Calculated properties

Calculations on nitrogen substituting for oxygen (N(O)) in cubic indium(III) oxide (charge +2, spin 1/2, about C1 symmetry, nucleus: In with 5 O at 2.11 to 2.23 Å and 1 N at 2.32 Å, 2.32 Å from the atom with the most spin) with DD-PBE0 on HSE06 geometries yield a ¹¹⁵In nuclear quadrupole coupling constant of 147 MHz and a site spin magnetisation (Voronoi-cell integration) of -0.001 electrons.